Calculated properties

A vacant Al site complexed with In incorporated on the Al sublattice in B3 aluminum arsenide (lowest-energy state along the hop path) was studied in DFT-r2SCAN (remark: a rival form or path lies close; not checked against measurements), where its lowest principal value of the elastic dipole (positive if it expands the crystal) (charge -3, Fermi level at the valence band top) equals -0.4 eV, its middle principal value of the elastic dipole (positive if it expands the crystal) (charge -3, Fermi level at the valence band top) equals 0.4 eV and its highest principal value of the elastic dipole (positive if it expands the crystal) (charge -3, Fermi level at the valence band top) equals 1.0 eV.
Sn on Zn's site in zinc-blende ZnS (F-43m) (with the pure elements as reservoirs) was studied in DFT-HSE06 (remark: not checked against measurements), where its formation energy with Fermi level in mid gap equals 2.81 eV, its most stable charge with Fermi level in mid gap equals 1 e, its formation energy with Fermi level at valence band top (charge +2) equals -0.50 eV, its formation energy with Fermi level at valence band top (charge +1) equals 1.12 eV and its formation energy with Fermi level at valence band top (charge 0) equals 2.97 eV.
N incorporated on the O sublattice in anatase titanium dioxide (No. 141) (spin-polarized, total moment 0 μB at charge state +5 and 1 μB at charge state +4) was studied in HSE06 + one-dimensional multiphonon theory (remark: it has rearranged away from the named sites; one charge is never the lowest (negative U); the host also self-traps holes; such values missed their lab check badly, and real capture can be far faster), where its direct multiphonon capture cross-section at 300 K (hole capture at charge +4) equals 3.6e-20 cm², its direct multiphonon capture cross-section at 150 K (hole capture at charge +4) equals 2.2e-21 cm², its direct multiphonon capture cross-section at 450 K (hole capture at charge +4) equals 1.7e-19 cm², its direct multiphonon capture coefficient at 300 K (hole capture at charge +4) equals 3.5e-13 cm³/s and its activation energy of the capture cross-section near 300 K (hole capture at charge +4) equals 0.10 eV.
AlP (F-43m) with Ge on 6.25% of the Al sites (1.5×10²¹ cm⁻³) (periodic array of neutral dopants, at the undoped r2SCAN lattice, no spin-orbit coupling) was studied in TASK on r²SCAN geometries (remark: the same calculation in HSE06 missed its lab check; its carriers are neither clearly free nor bound), where its computed change in the band gap on doping (between the host-like band edges) equals -0.027 eV.
The ligand transfer F* + SiCl4 → Cl* + SiFCl3, which hands Cl to a top Al atom (originally bonded to 5 F) on α-AlF3 (11-20) (periodic surface cell, 1.39 nm² in area) was studied in HSE06-D3(BJ)//r²SCAN+rVV10 (remark: r2SCAN+rVV10 missed its lab check on barriers), where its activation barrier (from the adsorbed state) equals 0.35 eV, its transition-state energy (relative to the separated reactants) equals -0.34 eV and its reverse barrier (from the adsorbed products) equals 0.43 eV.
thermal ALD of NiAl on Al/Ni-terminated NiAl(110) from Ni(Me-amd)2, then Al(CH3CH(CH2)CH3)3 (doses: 10 Pa for 2 s then 100 Pa for 10 s, with 5 s purges, Me-amd: N,N'-dimethylacetamidinate) was studied in a mean-field microkinetic model on optB88-vdW//rev-vdW-DF2 (worse than guessing on published processes) (remark: this model missed its lab check; growth from the precursor alone may be false; the precursor already loosens a ligand as it lands; the model has no sink for the precursor's carbon, so any that stays limits growth; unlimited, CVD-like growth from an endless supply of gas, off the film's composition, with solid C favoured; not yet steady), where its net Ni growth per cycle (100 °C) equals 0.52 atoms/nm².
Within HSE06 on r²SCAN geometries, an O atom (bonded to 2 In and 2 Zn; 3.12 Å from the defect) at an O vacancy holding one H (charge +1; as H on metal; the missing O was bonded to 3 Zn; nearest metals Zn at 1.7 Å, Zn at 1.8 Å, Zn at 2.7 Å, Zn at 2.9 Å and Zn at 3.2 Å) in indium zinc oxide (amorphous, 1 In per 2 Zn) (remark: such values missed their lab check; a learned potential made the glass) is found to have a quadrupole coupling C_Q of ¹⁷O of -1.89 MHz.
Within DFT-r2SCAN, P incorporated on the Si sublattice complexed with Mg incorporated on the Si sublattice in β-silicon nitride (most stable configuration of each charge state) (remark: one charge would lose its carrier to a band; not checked against measurements) is found to have a transition level above valence band (+1/0) of -0.13 eV, a pressure coefficient of the transition level's height above the valence band (+1/0) of 0 meV/GPa and a pressure coefficient of the transition level's depth below the conduction band (+1/0) of 15 meV/GPa.